DFT results

| crystal | space group | theory | result |
|---|---|---|---|
| alpha-PbO2 | Pbcn | r2SCAN+rVV10 | transmittance of daylight through a film 10 nm thick 70 %; plasmonic quality −ε1/ε2 at 1550 nm 0.00; reflectance at 1550 nm 22 %; contrast of the reflectance between polarisations at 1550 nm 3 points |
| hexagonal LiScGe | P-62m | r²SCAN | transmittance of daylight through a film 10 nm thick 20 %; plasmonic quality −ε1/ε2 at 633 nm 0.00; reflectance at 633 nm 53 %; contrast of the reflectance between polarisations at 633 nm 2 points; mean ε2 of the transitions between bands from 800 to 2500 nm 15.3; mean absorption of a small sphere in water from 700 to 1350 nm 3.3 μm² per μm³ |
| cubic Y<sub>2</sub>C<sub>3</sub> | I-43d | r²SCAN | transmittance of daylight through a film 10 nm thick 48 %; plasmonic quality −ε1/ε2 at 633 nm 0.97; reflectance at 633 nm 67 %; contrast of the reflectance between polarisations at 633 nm 0 points; mean ε2 of the transitions between bands from 800 to 2500 nm 40.7; mean absorption of a small sphere in water from 700 to 1350 nm 4.9 μm² per μm³ |
| monoclinic As<sub>2</sub>Se | C2/m | r²SCAN | transmittance of daylight through a film 10 nm thick 11 %; plasmonic quality −ε1/ε2 at 633 nm 0.00; reflectance at 633 nm 58 %; contrast of the reflectance between polarisations at 633 nm 26 points |
| Li2Bi2O5 | C2/m | r²SCAN | transmittance of daylight through a film 10 nm thick 92 %; plasmonic quality −ε1/ε2 at 633 nm 0.00; reflectance at 633 nm 37 %; contrast of the reflectance between polarisations at 633 nm 77 points; mean ε2 of the transitions between bands from 800 to 2500 nm 12.0; mean absorption of a small sphere in water from 700 to 1350 nm 4.2 μm² per μm³ |
| rhombohedral CaAlSi<sub>4</sub> | R-3m | r²SCAN | transmittance of daylight through a film 10 nm thick 29 %; plasmonic quality −ε1/ε2 at 250 nm 0.74; reflectance at 250 nm 64 %; contrast of the reflectance between polarisations at 250 nm 1 points |
| cubic antiperovskite Ba<sub>3</sub>SnO | - | r2SCAN+rVV10 | transmittance of daylight through a film 10 nm thick 38 %; plasmonic quality −ε1/ε2 at 633 nm 0.00; reflectance at 633 nm 40 %; contrast of the reflectance between polarisations at 633 nm 0 points; mean ε2 of the transitions between bands from 800 to 2500 nm 11.2; mean absorption of a small sphere in water from 700 to 1350 nm 5.5 μm² per μm³ |
| rhombohedral InAlO<sub>2</sub> | R-3m | r²SCAN | transmittance of daylight through a film 10 nm thick 46 %; plasmonic quality −ε1/ε2 at 633 nm 0.00; reflectance at 633 nm 30 %; contrast of the reflectance between polarisations at 633 nm 20 points; mean ε2 of the transitions between bands from 800 to 2500 nm 6.7; mean absorption of a small sphere in water from 700 to 1350 nm 3.3 μm² per μm³ |